Simulation summary

Task: estimate the r2SCAN result for MoW [No. 8].
Answer: elastic constant (C46) 0.4 GPa

Task: estimate the r²SCAN shifted to the HSE06 gap result for RbMgHF2 [P4/mmm].
Answer: onset of direct absorption at 1 per μm 7.03 eV, calculated onset above band gap 0.11 eV, onset of direct absorption at 10 per μm 7.27 eV, direct absorption at 589 nm 0.00 per μm and efficiency of an ideal solar cell 0.5 μm thick by direct absorption 0.0 %

Q: What does r2SCAN give for AsNi₂P [No. 14]?
A: The width of hyperbolic range is 0.00 eV and the mean interband ε2 from 800 to 2500 nm is 48.

Task: estimate the HSE06 result for Mo₂S₄Se₂W [No. 156].
Answer: calculated band gap 1.15 eV

Task: estimate the r2SCAN result for Sr2Ni4Ga3Ge [P-4m2].
Answer: reflectance (450 nm) 49 %, reflectance (550 nm) 61 %, reflectance (633 nm) 66 % and reflectance (650 nm) 66 %

Task: estimate the r²SCAN+rVV10 result for ZnIn2TeS3 [P1].
Answer: electron mass (at 5° from [11−1]) 0.17 m_e, electron mass (at 9° from [1−10]) 0.21 m_e and electron mass (at 10° from [111]) 0.23 m_e

Task: estimate the r2SCAN result for Au₂MgPd [No. 123].
Answer: interband ε2 (0.5 eV) 57, interband ε2 (0.75 eV) 26, interband ε2 (1 eV) 35, interband ε2 (1.25 eV) 34, interband ε2 (1.5 eV) 29 and interband ε2 (2 eV) 15

Q: What does r²SCAN+rVV10 give for C₁₉H₁₁NO₂RuS [No. 2]?
A: The electrons per atom (filled shells, C 2p) is 2.7, the band centre from the valence band top (filled shells, C 2p) is -5.15 eV, the electrons per atom (filled shells, O 2p) is 4.4, the band centre from the valence band top (filled shells, O 2p) is -6.59 eV, the electrons per atom (filled shells, S 3p) is 4.2 and the band centre from the valence band top (filled shells, S 3p) is -2.90 eV.